1. CdCl4Na2 [Cmmm, #65], on the lattice of Na2MgCl4: HSE06+BSE binding energy of the lowest Q = 0 exciton 1.121 eV, refractive index at λ = 589 nm from the Bethe–Salpeter equation 1.843
2. GeHf2S4Se2 [Cm, #8], -1.5% uniaxial strain along [010], other dimensions held: rVV10 E_strain 2.087 meV/atom, σ (uniaxial, tension positive) -1.895 GPa
3. B2O6SnTi [R-3, #148], +0.8% biaxial strain in the (11-20) plane: HISS calculated bandgap energy 3.71 eV
4. rocksalt hafnium nitride, +2% biaxial strain in the (111) plane: r²SCAN intrinsic resistivity at 300 K 17.7 micro-ohm cm; vs measured: unstrained HfN (cubic, Fm-3m): resistivity 33 μΩ cm (298 K)
5. Ca2MgNBi [P4/mmm]: optPBE-vdW E_f -0.97 eV per atom
6. Rb2AgNbO4 [I-4]: HSE06+BSE binding energy of the lowest Q = 0 exciton 1.532 eV, energy of the first bright exciton 2.920 eV, refractive index at λ = 589 nm from the Bethe–Salpeter equation 1.901
7. LaNaSe2 [R-3m, #166]: r2SCAN0 calculated bandgap energy 3.82 eV
8. Ni4ScSr2YZn2 [C222, #21], on the lattice of Sr2YScPt4Zn2: GGA-PBEsol lowest zone-center optical phonon frequency (negative if imaginary) 43.62 cm-1